First-principles data

Crystal  Space group  Functional  Remark  Mixing energy relative to Sr$_{2}$Zn$_{3}$Al and Sr$_{2}$Hg$_{3}$Al in the P$\bar{6}$m2 structure [meV/atom]
Sr$_{2}$ZnHg$_{2}$Al  #187  PBEsol  doubtful: the cell and its end members may not have kept one structure  -21.62